Calculated properties

## two-dimensional TiOCl2 monolayer with the NbOI2-type lattice, in a form that is antipolar, with alternate rows of cells reversed, on the polar form's lattice
r2SCAN results
remark: not checked against measurements
relative energy vs. the polar state: -1.5 meV per 8-atom cell

## two-dimensional NbOF2 monolayer with the NbOI2-type lattice, in a form with the cell's two metals shifted opposite ways, on the polar form's lattice
r²SCAN+rVV10 results
remark: not checked against measurements
relative energy vs. the polar state: -4.61 meV per 8-atom cell

## two-dimensional NbOBr2 monolayer with the NbOI2-type lattice, at +2% strain along the metal-oxygen chain axis with the other axis held, in a form with the cell's two metals shifted opposite ways, on the polar form's lattice
LDA results
remark: not checked against measurements
relative energy vs. the polar state: 8.09 meV per 8-atom cell

## an NbOI2-type monolayer of TaOBrI (Br and I on alternate bridges, with the metals paired across Br), in a form with no polar shift, on its own relaxed lattice
r2SCAN results
remark: not checked against measurements; it has no polar well
relative energy vs. the polar state: 0.0 meV per 8-atom cell

## two-dimensional TiOF2 monolayer with the NbOI2-type lattice, in a form with the cell's two metals shifted opposite ways, on the polar form's lattice
r2SCAN results
remark: not checked against measurements; the polar form is unstable
relative energy vs. the polar state: -41.51 meV per 8-atom cell

## NbOI2 monolayer (NbOI2 structure type), at +1% biaxial strain, in a form with no polar shift, on the polar form's lattice
r²SCAN+rVV10 results
remark: not checked against measurements
relative energy vs. the polar state: 65.91 meV per 8-atom cell

## an NbOI2-type monolayer of TaOClI (Cl above, I below), in a form with no polar shift, on the polar form's lattice
r2SCAN results
remark: not checked against measurements; it has no polar well
relative energy vs. the polar state: -0.02 meV per 8-atom cell

## Janus monolayer NbOClI of NbOI2 type with Cl on top and I on the bottom, in a form with the cell's two metals shifted opposite ways, on the polar form's lattice
r2SCAN results
remark: not checked against measurements
relative energy vs. the polar state: 5.4 meV per 8-atom cell